DFT results

At the HSE06 ΔSCF on r2SCAN+rVV10 geometries level, a C atom (bonded to 3 H and F) of intact adsorbed CH3F on clean (100) surface of silicon with p(2×2) ordering of buckled dimers (coverage 0.85 per nm²) (remark: less sure, as electrons probably drifted into a level that the hole pulls down) shows a binding energy E_b of the carbon 1s level with respect to the vacuum level of the surface without adsorbates (calibrated to one measured line) of 292.60 eV.
According to HSE06 ΔSCF on r2SCAN+rVV10 geometries, a C atom (bonded to 3 H and C; C-C 1.52 Å; one of 2 alike) of gaseous 1,3-diisopropyltriazene (Htriaz) (isolated molecule) has a C 1s CEBE (vs. vacuum, calibrated to one measured line) of 290.22 eV and a shift in C 1s core ionisation energy relative to carbon attached to 4 H in CH4 gas of -0.62 eV.
According to HSE06 ΔSCF on r2SCAN+rVV10 geometries, a C atom (bonded to 3 H and O; one of 3 alike) of intact adsorbed Si(nPr)(OMe)3 on hydroxylated monoclinic HfO2(-111), with 2.3 terminal OH and 2.3 bridging OH per nm² (coverage 0.76 per nm²) (remark: its lab check passed, but had no case like this) has a binding energy E_b of the carbon 1s level with respect to the vacuum level of the surface without adsorbates (calibrated to one measured line) of 291.32 eV.
According to HSE06 ΔSCF on r2SCAN+rVV10 geometries, a C atom (bonded to 3 H and Al; C-Al 2.01 Å) of intact adsorbed AlMe3 on non-crystalline SiO2 carrying 4.1 OH per nm² of surface (coverage 0.69 per nm²) (remark: its lab check passed, but had no case like this; one small patch, and a learned potential made the glass; the surface is metastable, as it has a lower form; at best metastable, as a reacted form is lower) has a binding energy E_b of the carbon 1s level with respect to the vacuum level of the surface without adsorbates (calibrated to one measured line) of 288.68 eV.
At the RPBE ΔSCF on r2SCAN+rVV10 geometries level, a C atom (bonded to 2 H, C and S) of intact adsorbed EtSH on (2×2) phase of fcc-site O on Ir(111) at 1/4 ML coverage (coverage 0.98 per nm²) (remark: its lab check passed, but had no case like this) shows a C 1s binding energy (referenced to the Fermi level, calibrated to one measured line) of 284.84 eV.
According to RPBE ΔSCF on r2SCAN+rVV10 geometries, a C atom (in C8H21N2Si; bonded to 3 C and N; C-C 1.52 to 1.53 Å, C-N 1.52 Å) of reacted SiH2(NHtBu)2 (split into C8H21N2Si (on Co and Si) and H (on Co and Si)) on uncovered (111) face of CoSi2 with a terminal silicon–cobalt–silicon trilayer (coverage 0.91 per nm²) (remark: its lab check passed, but had no case like this; other products may be lower) has a C 1s binding energy (referenced to the Fermi level, calibrated to one measured line) of 286.14 eV.
According to RPBE ΔSCF on r2SCAN+rVV10 geometries, a C atom (in C2H6Si; bonded to 3 H and Si) of the adsorbed product of the step SiMe3* → SiMe2* + Me* (earlier: SiMe3(NMe2) dissociates at its bond to NMe2) on pristine Mo(110) (coverage 0.89 per nm²) (remark: its lab check passed, but had no case like this; the product may have lower forms) has a C 1s binding energy (referenced to the Fermi level, calibrated to one measured line) of 283.99 eV.
At the RPBE ΔSCF on r2SCAN+rVV10 geometries level, a C atom (bonded to 3 H, and to 3 Ru of the surface) of intact adsorbed CH3 on pristine Ru(0001) (coverage 0.99 per nm²) shows a C 1s binding energy (referenced to the Fermi level, calibrated to one measured line) of 284.18 eV.
At the PBEsol ΔSCF on r2SCAN+rVV10 geometries level, a C atom (bonded to 3 H and N; the higher in binding energy of 2 such) of gaseous N,N'-dimethylacetamidine (HMe-amd) (isolated molecule) shows a C 1s CEBE (vs. vacuum, calibrated to one measured line) of 291.41 eV and a shift in C 1s core ionisation energy relative to carbon attached to 4 H in CH4 gas of 0.57 eV.
At the r2SCAN ΔSCF on r2SCAN+rVV10 geometries level, a C atom (bonded to 3 H and C; one of 2 alike) of intact adsorbed Ru(EtCp)2 on clean (-111)-oriented monoclinic ZrO2 surface (coverage 0.75 per nm²) (remark: its lab check passed, but had no case like this) shows a binding energy E_b of the carbon 1s level with respect to the vacuum level of the surface without adsorbates (calibrated to one measured line) of 290.03 eV.
At the RPBE ΔSCF on r2SCAN+rVV10 geometries level, a C atom (bonded to 3 H and C; one of 2 alike) of gaseous diethoxy(methyl)silane (SiHMe(OEt)2) (isolated molecule) shows a C 1s CEBE (vs. vacuum, calibrated to one measured line) of 290.58 eV and a shift in C 1s core ionisation energy relative to carbon attached to 4 H in CH4 gas of -0.26 eV.
At the RPBE ΔSCF on r2SCAN+rVV10 geometries level, a C atom (bonded to 3 H and Al, and to Cu of the surface) of intact adsorbed AlMe3 on pristine Cu(111) (coverage 1.14 per nm²) (remark: its lab check passed, but had no case like this) shows a C 1s binding energy (referenced to the Fermi level, calibrated to one measured line) of 283.50 eV.
At the r2SCAN ΔSCF on r2SCAN+rVV10 geometries level, a C atom (bonded to 3 H and Ga, and to Al of the surface) of intact adsorbed GaMe3 on bare α-Al2O3(0001) (coverage 0.73 per nm²) (remark: its lab check passed, but had no case like this; at best metastable, as a reacted form is lower) shows a binding energy E_b of the carbon 1s level with respect to the vacuum level of the surface without adsorbates (calibrated to one measured line) of 289.60 eV.
According to r2SCAN ΔSCF on r2SCAN+rVV10 geometries, a C atom (bonded to O and Co, and to 2 Ru and Al of the surface; one of 2 alike) of intact adsorbed Co(CO)3(NO) on bare RuAl(110) (coverage 1.00 per nm²) (remark: its lab check passed, but had no case like this; at best metastable, as a reacted form is lower) has a C 1s binding energy (referenced to the Fermi level, calibrated to one measured line) of 285.31 eV.
At the r2SCAN ΔSCF on r2SCAN+rVV10 geometries level, a C atom (in C6H19HfN4; bonded to 2 H, N and C; one of 2 alike) of the adsorbed product of the step N-Hf(NEtMe)3* + N2H4 → N-Hf(NEtMe)2(NHNH2)* + HNEtMe (earlier: Hf(NEtMe)4 binds at N-H and loses NEtMe as HNEtMe) on β-Si3N4(0001) surface with 6.0 NH2 and 6.0 NH groups per nm² (coverage 0.67 per nm²) (remark: its lab check passed, but had no case like this; the product may have lower forms) shows a binding energy E_b of the carbon 1s level with respect to the vacuum level of the surface without adsorbates (calibrated to one measured line) of 289.36 eV.
At the HSE06 ΔSCF on r2SCAN+rVV10 geometries level, a C atom (bonded to O and Mo; one of 6 alike) of intact adsorbed Mo(CO)6 on clean amorphous InGaZnO4 (coverage 0.86 per nm²) (remark: its lab check passed, but had no case like this; one small patch, and a learned potential made the glass) shows a binding energy E_b of the carbon 1s level with respect to the vacuum level of the surface without adsorbates (calibrated to one measured line) of 293.66 eV.
According to RPBE ΔSCF on r2SCAN+rVV10 geometries, a C atom (bonded to 2 H and 2 C; C-C 1.52 to 1.53 Å) of gaseous butylphosphonic acid (BuPO3H2) (isolated molecule) has a C 1s CEBE (vs. vacuum, calibrated to one measured line) of 290.71 eV and a shift in C 1s core ionisation energy relative to carbon attached to 4 H in CH4 gas of -0.13 eV.
According to HSE06 ΔSCF on r2SCAN+rVV10 geometries, a C atom (bonded to 2 H, N and C) of gaseous (ethyldimethylamine)trihydridoaluminium (AlH3(NEtMe2)) (isolated molecule) (remark: its lab check passed, but lacked some of these elements) has a C 1s CEBE (vs. vacuum, calibrated to one measured line) of 292.10 eV and a shift in C 1s core ionisation energy relative to carbon attached to 4 H in CH4 gas of 1.26 eV.
At the PBEsol ΔSCF on r2SCAN+rVV10 geometries level, a C atom (bonded to 3 H and N; one of 8 alike) of intact adsorbed Sn(NMe2)4 on pristine Rh(111) (coverage 1.01 per nm²) (remark: its lab check passed, but had no case like this; partly dissociated, with a bond stretched by over 18%; at best metastable, as a reacted form is lower; the hole is probably overscreened in this small cell; a charge-transfer final state, so the main line may lie higher) shows a C 1s binding energy (referenced to the Fermi level, calibrated to one measured line) of 285.15 eV.
According to r2SCAN ΔSCF on r2SCAN+rVV10 geometries, a C atom (bonded to 3 H and C; the higher in binding energy of 2 such; one of 2 alike) of gaseous N,N'-diisopropylformamidine (HiPr-fmd) (isolated molecule) has a C 1s CEBE (vs. vacuum, calibrated to one measured line) of 290.22 eV, a shift in C 1s core ionisation energy relative to carbon attached to 4 H in CH4 gas of -0.62 eV, a C 1s initial-state shift vs. C bound to 4 H in CH4(g) of 0.13 eV and a final-state relaxation contribution to the C 1s chemical shift from carbon bonded to 4 hydrogen atoms in the free CH4 molecule of -0.75 eV.
At the r2SCAN ΔSCF on r2SCAN+rVV10 geometries level, a C atom (in C3H9Si; bonded to 3 H and Si; one of 2 alike) of reacted SiMe3Cl (split into C3H9Si (on Al and N) and Cl (on Al)) on pristine AlN (10-10) facet (coverage 1.08 per nm²) (remark: its lab check passed, but had no case like this; other products may be lower) shows a binding energy E_b of the carbon 1s level with respect to the vacuum level of the surface without adsorbates (calibrated to one measured line) of 288.81 eV.